When Au2GeBi in R-3m is calculated with r²SCAN, the calculated band gap is 0.00 eV.
When Ca2NbMoO6 in P21/c is calculated with r²SCAN+U, the calculated band gap is 1.95 eV.